Computed values

[r2SCAN] TiCoRhAl (I-4m2): electronic DOS in a window of about ±0.4 eV centered on the Fermi energy = 0.328 states/eV per atom, spin polarisation of the electronic states near the Fermi level = 95.29 %, polycrystalline shear modulus in the Voigt-Reuss-Hill approximation = 99.40 GPa, isotropic Young's modulus in the Voigt–Reuss–Hill (VRH) scheme = 253.9 GPa, maximum atom-resolved spin moment = 1.241 μ_B, Poisson's ratio νH in the Hill approximation = 0.277
[r2SCAN] niobium oxide (Nb₄O₅) (P4₂/nmc), iron atom occupying a niobium lattice site, 1 in 16 (remark: doubtful: the cells may be in different spin or electronic states, so their differences needn't come from the stated change): electronic DOS in a window of about ±0.4 eV centered on the Fermi energy = 0.214 states/eV per atom
[PBEsol] AuZn₅ intermetallic (P6̄2m): electronic DOS in a window of about ±0.4 eV centered on the Fermi energy = 0.182 states/eV per atom
[r2SCAN] Ti5Co4Pd (P4/mmm), Zn substituting for Co (13-fold site), 1 in 16 (remark: doubtful: the cell isn't fully relaxed): electronic DOS in a window of about ±0.4 eV centered on the Fermi energy = 0.788 states/eV per atom, spin polarisation of the electronic states near the Fermi level = 38.84 %, M_tot per cell = 13 μ_B, maximum atom-resolved spin moment = 1.477 μ_B
[r2SCAN+D3(BJ)-ATM] V₂Ru intermetallic (I4/mmm), neutral vacancy on the ruthenium sublattice, 27-atom cell: electronic DOS in a window of about ±0.4 eV centered on the Fermi energy = 0.800 states/eV per atom
[HSE12] Y₂AuZn intermetallic (P4/mmm), neutral vacancy on the gold sublattice, 32-atom cell: electronic DOS in a window of about ±0.4 eV centered on the Fermi energy = 0.455 states/eV per atom
[optB86b-vdW] scandium bismuth arsenide (Sc₄BiAs₂) (P2₁/m), neutral vacancy on the bismuth sublattice, 28-atom cell: electronic DOS in a window of about ±0.4 eV centered on the Fermi energy = 0.760 states/eV per atom
[HSE06] Ba6Pt2PdAu (R3), neutral Ba vacancy (site 2 of 2), 30-atom cell: electronic DOS in a window of about ±0.4 eV centered on the Fermi energy = 0.525 states/eV per atom
[PBEsol] Ca2MgAu3Al4 (C222), In substituting for Al (site 1 of 3), 1 in 12 (remark: doubtful: it relaxed to a cell whose proportions differ from the given one's by over 8%): electronic DOS in a window of about ±0.4 eV centered on the Fermi energy = 0.498 states/eV per atom
[LDA] strontium magnesium gold germanide (SrMgAu₂Ge₂) (C2/m), indium atom occupying a gold lattice site, 1 in 8: electronic DOS in a window of about ±0.4 eV centered on the Fermi energy = 0.380 states/eV per atom
[r2SCAN+SOC] SrPdIn₂Ga₂ intermetallic (Cmc2₁): electronic DOS in a window of about ±0.4 eV centered on the Fermi energy = 0.365 states/eV per atom, mixing energy relative to SrPdIn₄ and SrPdGa₄ in the Cmcm structure = 36.22 meV/atom
[HSE06] RhPt intermetallic (P4/nmm): electronic DOS in a window of about ±0.4 eV centered on the Fermi energy = 0.999 states/eV per atom